| crystal | space group | system | theory | remark | lowest principal value of the saddle's elastic dipole less the ground state's orientation average (positive if it expands the crystal) [eV] | middle principal value of the saddle's elastic dipole less the ground state's orientation average (positive if it expands the crystal) [eV] | highest principal value of the saddle's elastic dipole less the ground state's orientation average (positive if it expands the crystal) [eV] |
|---|---|---|---|---|---|---|---|
| zinc blende InP | - | V(In)-mediated Y(In) diffusion, path: the lowest for long-range travel, charge -3 | PBEsol | a rival form or path lies close; the same calculation in r2SCAN missed its lab check | -5.4 | 1.7 | 3.5 |
| zinc blende ZnS | #216 | V(Zn)-mediated Sn(Zn) diffusion, path: the lowest for long-range travel, charge 0 | r2SCAN | a rival form or path lies close; not checked against measurements | -1.3 | 3.1 | 4.7 |
| Si2N2O | Cmc21 | Ni migration by the interstitial mechanism, path: the lowest for long-range travel along one line, charge 0 | r2SCAN | a rival form or path lies close; not checked against measurements | 1.5 | 2.7 | 5.4 |
| cubic CaF2 | - | Si diffusing interstitially, path: the lowest for long-range travel, charge 0 | PBEsol | a rival form or path lies close; not checked against measurements | -4.1 | -1.6 | 8.0 |
| alpha-quartz GeO2 | #152 | Zr diffusing interstitially, path: the lowest for long-range travel along one line, charge +4 | PBEsol | a rival form or path lies close; not checked against measurements | -4.5 | -1.9 | 6.0 |
| zinc blende AlAs | #216 | Mg diffusing interstitially, path: the lowest for long-range travel, charge +2 | r2SCAN | not checked against measurements | -1.9 | 3.2 | 3.2 |
| θ-TaN | - | V(Ta)-mediated Zr(Ta) diffusion, path: the lowest for long-range travel | PBEsol | a rival form or path lies close; not checked against measurements | -1.2 | 1.1 | 19.0 |
| bixbyite Sc2O3 | - | V(Sc)-mediated Fe(Sc) diffusion, path: the lowest for long-range travel, charge -3 | r2SCAN | a rival form or path lies close; the supercell may bias an open shell's anisotropy; not checked against measurements | -8.9 | -2.1 | 5.4 |